Bi-substituted GaN (P63mc, N-site dopant fraction 2.78%, dopant concentration 1.2×10²¹ cm⁻³), periodic array of neutral dopants, at the undoped r2SCAN lattice, no spin-orbit coupling
functional: HSE06 on r²SCAN geometries
remark: not checked against measurements
calculated mean energy of the lowest Bi p level in the gap (above the valence band edge): 0.95 eV
calculated bottom of the lowest Bi p level in the gap (above the valence band edge): 0.82 eV
calculated top of the lowest Bi p level in the gap (above the valence band edge): 1.08 eV
filling of the lowest Bi p level in the gap: 100 %
share on Bi of the lowest Bi p level in the gap: 36 %